Simulation summary

compound; case; theory; remark; result
amorphous SiO2 surface at a coverage of 4.1 F atoms per nm²; "surface Si atom (bonded to 4 O, and to O of the adsorbate; 1.3 Å below the adsorbate-free surface's top heavy atom) beside intact adsorbed Hf(OMe)4, adsorbate coverage of 0.69 per nm²"; HSE06 ΔSCF on r²SCAN+rVV10 geometries; "its lab check passed, but had no case like this; one small patch, and a learned potential made the glass; the surface is metastable, as it has a lower form; at best metastable, as a reacted form is lower"; "E_B(Si 2p3/2) (adsorbate-free surface E_vac = 0, calibrated to one experimental line) 109.60 eV; ΔBE(Si 2p3/2) vs. the substrate peak 0.03 eV"
unpassivated Si(111) surface in the 2×2 adatom–rest-atom structure; "surface Si atom (bonded to 2 Si, and to O of the adsorbate; 0.3 Å above the adsorbate-free surface's top heavy atom) beside reacted MoO2Cl2 (split into ClMoO2 (on Si) and Cl (on Si)), adsorbate coverage of 0.65 per nm²"; r²SCAN ΔSCF on r²SCAN+rVV10 geometries; "its lab check passed, but had no case like this; the real surface's full reconstruction is left out; other products may be lower; less sure, as electrons probably drifted into a level that the hole pulls down"; "E_B(Si 2p3/2) (adsorbate-free surface E_vac = 0, calibrated to one experimental line) 104.89 eV; ΔBE(Si 2p3/2) vs. the substrate peak 0.82 eV; final-state term of ΔE_B(Si 2p3/2) relative to the substrate peak 0.06 eV"